Calculations on a free-standing (011) slab of polar orthorhombic (Pca21) Hf0.5Zr0.5O2 with 8 cation layers (polar axis: c, cation order: alternating Hf/Zr planes, biaxial strain: -1.5%, adsorbates: none) with HSE06 on r2SCAN+rVV10 geometries (remark: this method missed its lab check; it may have no barrier to the lower form; only metastable; the k-mesh can miss a band edge) yield an ionisation energy (from the bulk band edge, polarization's positive face) of 5.91 eV and an ionisation energy (from the bulk band edge, polarization's negative face) of 8.09 eV. Calculations on a Zn atom (bonded to 5 O; 3.54 Å from the defect) at an O vacancy holding one H (charge +1; as H on metal; the missing O was bonded to 1 In and 2 Ga; nearest metals Ga at 1.7 Å, In at 2.7 Å, Ga at 2.9 Å, Ga at 3.0 Å and Zn at 3.1 Å) in In-Ga-Zn oxide (amorphous, 1:2:1 metal atomic ratio) with HSE06 on r2SCAN geometries (remark: such values missed their lab check; a learned potential made the glass) yield a quadrupole coupling C_Q of ⁶⁷Zn of 16.1 MHz. With GGA-PBEsol, we obtain for a perfect crystal of fcc Cu (pulled normal to (551) at 0 K with the lateral lattice held and no shear, in its smallest cell, which allows no slip, tension positive) a normal stress (at 0% strain) of 0.1 GPa, a normal stress (at 3% strain) of 6.6 GPa, a normal stress (at 6% strain) of 11.6 GPa, a normal stress (at 9% strain) of 15.5 GPa, a normal stress (at 12% strain) of 18.4 GPa and a normal stress (at 15% strain) of 20.0 GPa. With RPBE//r2SCAN+rVV10, we obtain for the etch step (*Si)2(*SiCl)SiCl + FNO(g) → (*Si)(*SiCl)SiClF + *Si(NO) (FNO breaking the Si-Si back bond) on Si(100)-(2×1), with one Cl on each dimer atom (1.18 nm² cell) (remark: not checked against measurements; other bonds change too) a reaction energy (from the separated reactants to the product) of -3.95 eV. With harmonic transition-state theory on r2SCAN+rVV10//rev-vdW-DF2, we obtain for the reaction Ru(CH3)Cp(CO)2* + O* → Ru(CH3)Cp(CO)* + CO2* on Ru(0001) precovered with 10.1 O per nm² (simulation cell of 1.59 nm² in the surface plane) (remark: the same calculation in rev-vdW-DF2 missed its lab check on clean surfaces' barriers; the barrier may be too high, as the path starts above the reactants' lowest state; the barrier may be too low, as DFT didn't follow the whole path; DFT didn't follow the whole path; may be too fast, as any rise to the separated fragments isn't counted) a log10 of the forward rate constant in s⁻¹ (200 °C, per site at unit coverages) of -9.1, a log10 of the forward rate constant in s⁻¹ (300 °C, per site at unit coverages) of -5.0 and a log10 of the forward rate constant in s⁻¹ (400 °C, per site at unit coverages) of -2.1. With HSE06 hybrid DFT, we obtain for Au at a substitutional site in germanium (at the measured lattice, charge 0, spin 1/2, about Cs symmetry, nucleus: Au with 4 Ge at 2.42 to 2.48 Å, part of the defect, 2.48 Å from the atom with the most spin) (remark: transition-metal guests' couplings missed their lab check; sensitive to the k-mesh; rough, as it's sensitive to the k-mesh; the orbital term is left out, and may be large) an isotropic ¹⁹⁷Au hyperfine coupling a of -30.7 MHz and an axial ¹⁹⁷Au hyperfine coupling b (A∥ = a + 2b) of 13.6 MHz. Calculations on an In atom (bonded to 5 O; 3.54 Å from the defect) at an O vacancy (charge +2; the missing O was bonded to 1 In, 1 Ga and 2 Zn; nearest metals Zn at 1.9 Å, Ga at 2.0 Å, Zn at 2.4 Å, In at 2.5 Å and Ga at 3.2 Å) in a-InGaZnO4 with r2SCAN meta-GGA (remark: not checked against measurements; a learned potential made the glass; without the cell's charged background, about 0.2 eV higher per unit of positive charge; with the core hole its sign may differ) yield an initial-state In 1s binding-energy shift (relative to its element's mean in the defect-free film) of 0.19 eV and an initial-state In 1s binding-energy shift (relative to the same atom without the defect) of 0.08 eV. With HSE06 hybrid DFT, we obtain for Ca on Cd's site in zinc-blende CdTe (space group F-43m) an only stable charge of 0.00 e.